The band of the symmetric Si-H stretch of SiH3 bonded to Ge (2 modes per cell) at the reacting site after the step Si2H6(g) → SiH3* + SiH3* (at two bonded surface atoms (bare Ge and bare Ge)) on otherwise H-saturated Si(110) surface (A_cell = 1.3 nm²) was studied in PBEsol (remark: not checked against measurements; the product may have lower forms; rough, from few k-points), where its in-plane infrared intensity I_x + I_y per cell equals 33 km/mol.
A pair made of a substitutional aluminum impurity at the gallium site and interstitial oxygen in monoclinic IGZO (No. 10) (Ga and Zn ordered in rows, charge +2, C1 symmetry, atom: the defect's O, with 2 O and 1 In as neighbours) was studied in r²SCAN, where its on-site force constant along the stiffest axis (all other atoms fixed) equals 31.6 eV/Å², its on-site force constant along the intermediate principal axis (all other atoms fixed) equals 20.0 eV/Å² and its minimum principal value of the onsite force-constant tensor Φ_ii (all other atoms clamped) equals 5.05 eV/Å².
Within rev-vdW-DF2, the band of the Si-H stretch of SiH3 bonded to O (the lower in wavenumber of 2 such; one mode per cell) at the reacting site before the step O-H* + O-SiH3* → (O)2SiH2* + H2 (earlier: SiH3(NiPr2) binds at O-H and loses NiPr2 as HNiPr2) on amorphous SiO2 surface with 4.1 OH groups per nm² (A_cell = 1.5 nm²) (remark: one small patch, and a learned potential made the glass) is found to have an average bond length for the stretching mode of 1.494 Å.
A vacancy on Hf's site in monoclinic HfO2 (P21/c) (charge -4, no free-carrier scattering, 1e20 defects/cm³) was studied in PBEsol (partly with r2SCAN force constants) + T-matrix and Boltzmann transport (remark: the same calculation in r2SCAN missed its lab check on dopants that give free carriers; the defect's scattering is probably a little low; the change in the bonds probably reaches beyond the atoms calculated; the host's anharmonic force constants fit less well than usual; a lower structure may have been missed; this charge state may not be the stable one), where its mean defect-induced phonon scattering rate at 1.5 THz equals 36 ns⁻¹, its mean defect-induced phonon scattering rate at 2 THz equals 120 ns⁻¹, its mean defect-induced phonon scattering rate at 3 THz equals 140 ns⁻¹, its mean defect-induced phonon scattering rate at 4 THz equals 120 ns⁻¹, its mean defect-induced phonon scattering rate at 6 THz equals 140 ns⁻¹ and its mean defect-induced phonon scattering rate at 8 THz equals 160 ns⁻¹.
Within optB88-vdW//rev-vdW-DF2, the reaction AlH3Cl* → AlH2Cl* + H* on Ru(0001) (remark: this method puts whole depositions too far uphill) is found to have a reaction energy for separately adsorbed reactants and products of 0.01 eV.
Within HSE06-D3(BJ)//r2SCAN+rVV10, the reaction Hf-N-H* + Ti(NMe2)4 → Hf-N-Ti(NMe2)3* + HNMe2 (next cycle's ligand exchange; following N-H* + HfCl4 → N-HfCl3* + HCl and then N-HfCl3* + NH3 → N-HfCl2(NH2)* + HCl and then N-HfCl2(NH2)* + NH3 → N-HfCl(NH2)2* + HCl and then N-HfCl(NH2)2* + NH3 → N-Hf(NH2)3* + HCl; the grafted Hf is bonded to one N and two NH2 of the surface) on beta-Si3N4 (0001) surface, 6.0 NH2/nm² + 6.0 NH/nm² (lateral cell area of 1.50 nm²) (remark: r2SCAN+rVV10 missed its lab check on barriers) is found to have a barrier height referenced to the adsorbed state of 0.71 eV, a transition state energy with respect to the isolated reactants of -0.11 eV, an energy barrier of the reverse surface reaction, from adsorbed products of 0.83 eV and an effective energy barrier including the desorption step (largest climb from any state to any later state) of 0.71 eV.
the surface reaction MoCl5_ads → MoCl4_ads + Cl_ads on Mo(110) with 5.3 × 10¹⁴ cm⁻² of preadsorbed NH (lateral cell area: 1.12 nm²) was studied in harmonic transition-state theory on rev-vdW-DF2 (remark: this method missed its lab check on clean surfaces' barriers; the layer rearranges into a higher form than its reference, and a lower one may exist; an adsorbed state may be short-lived; it may split as it lands; may be too fast, as any rise to the separated fragments isn't counted; further bonds break past the saddle), where its log₁₀ of the forward rate constant k_f (s⁻¹) at 200 °C equals 11.6, its log₁₀ of the forward rate constant k_f (s⁻¹) at 300 °C equals 11.8 and its log₁₀ of the forward rate constant k_f (s⁻¹) at 400 °C equals 11.9.
wz-AlN:Sc (25 at.% of cations) with Sc in unbroken [0001] columns (supercell of Al36Sc12N48, σ_ij = 0 for all components) was studied in r2SCAN+rVV10, where its V per cation equals 22.44 Å3, its c/a ratio equals 1.553 and its average internal cell parameter u, in units of c equals 0.3909.
an intermediate of the gas-phase silylation Pt(MeCp)(CH3)3 + SiH2Cl2 → Pt(SiHCl2)(MeCp)(CH3)2 + CH4 (singlet state, reacting bonds present: old Pt–C and new Pt–Si only) was studied in PW6B95-D3(BJ)//ωB97X-D3(BJ) (remark: not checked against measurements), where its H(298 K) − ΣH(free reactants, 298 K) equals 93.4 kJ/mol.
A pair made of a substitutional fluorine impurity at the oxygen site and a vacant oxygen site in β-gallium(III) oxide (No. 12) (minimum-energy configuration at every charge state) was studied in r²SCAN (remark: not checked against measurements), where its ΔV_rel (q = +1, E_F = E_V) equals -2.2 Å3, its defect relaxation volume in charge state +1 at E_F = E_CBM equals 5.0 Å3, its slope of defect formation energy vs. (001) biaxial tensile strain, charge state +1, Fermi level at VBM equals 96 meV/% and its rate of change of formation energy with axial tensile strain, stress applied along [100] only, charge +1, electron chemical potential at the valence band maximum equals -29 meV/%.
Within LAK ΔSCF on r2SCAN geometries, a Ga atom (neighbours O at 1.86, 1.87, 1.91, 1.92 and 2.10 Å; nearest metal Ga at 2.80 Å; 2.49 Å from the defect) at interstitial H (charge +1; as a hydroxyl; nearest metals Ga at 2.5 Å, In at 2.6 Å, Zn at 2.7 Å, Ga at 2.9 Å and Ga at 3.3 Å) in amorphous In-Ga-Zn oxide (In:Ga:Zn = 1:3:2) (remark: not checked against measurements; a learned potential made the glass; without the cell's charged background, about 0.2 eV higher per unit of positive charge) is found to have a Ga 2p core-level binding energy shift relative to the Ga average in the defect-free film of 0.01 eV.
Within PBEsol on r2SCAN+rVV10 geometries, perovskite-phase LaAlO3 ((110) film at -2% biaxial strain, space group Imma, pseudocubic axes a ≤ b) (remark: not checked against measurements) is found to have an average Born effective charge of O along the a axis of -2.47 e, a mean Born charge of oxygen in the b direction of -2.47 e and an average c-axis Born charge of oxygen of -2.42 e.